First-principles data

When C6H16NO3⁺ in water (singlet, protonated at alcohol O ×3 and amine N; ligand, in any protonation state: triethanolamine) is calculated with B3LYP-D4/C-PCM with 12 explicit outer waters, the average number of H-bonds donated to outer-shell waters is 3 and the average number of H-bonds accepted from outer-shell waters is 4.
When aqueous P2O7⁴⁻ (singlet; ligand, in any protonation state: pyrophosphate) is calculated with B3LYP-D4/C-PCM with 12 explicit outer waters, the average number of H-bonds donated to outer-shell waters is 0.0 and the average number of H-bonds accepted from outer-shell waters is 14.7.
We ran B3LYP-D4/C-PCM with 12 explicit outer waters on C5H6N⁺ in water (singlet; ligand, in any protonation state: pyridine) and found that its average number of H-bonds donated to outer-shell waters is 1 and its average number of H-bonds accepted from outer-shell waters is 0.0.
We ran B3LYP-D4/C-PCM with 12 explicit outer waters on the water-solvated anion C2H3O2S⁻ (singlet, protonated at thiol S; ligand, in any protonation state: thioglycolate) and found that its average number of H-bonds donated to outer-shell waters is 0.0 and its average number of H-bonds accepted from outer-shell waters is 5.3.
When the hydrated C2H6O7P2²⁻ ion in solution (singlet, protonated at alcohol O and phosphoryl O ×2; ligand, in any protonation state: 1-hydroxyethane-1,1-diphosphonate) is calculated with B3LYP-D4/C-PCM with 12 explicit outer waters, the average number of H-bonds donated to outer-shell waters is 2.7 and the average number of H-bonds accepted from outer-shell waters is 11.
We ran B3LYP-D4/C-PCM with 12 explicit outer waters on a molecule of C6H6O in an aqueous environment (singlet; ligand, in any protonation state: phenolate) and found that its average number of H-bonds donated to outer-shell waters is 1 and its average number of H-bonds accepted from outer-shell waters is 2.
We ran B3LYP-D4/C-PCM with 12 explicit outer waters on the water-solvated anion C2F3O2⁻ (singlet; ligand, in any protonation state: trifluoroacetate) and found that its average number of H-bonds donated to outer-shell waters is 0.0 and its average number of H-bonds accepted from outer-shell waters is 4.
When aqueous C6H6O7²⁻ (singlet, closed by a hydrogen bond from an acidic OH to another of its oxygens, protonated at alcohol O and carboxyl O; ligand, in any protonation state: citrate) is calculated with B3LYP-D4/C-PCM with 12 explicit outer waters, the average number of H-bonds donated to outer-shell waters is 0.0 and the average number of H-bonds accepted from outer-shell waters is 9.7.